## Sc2CuGa8 [P4/mmm], (113) surface
r²SCAN results
specific surface energy: 0.80 J m⁻²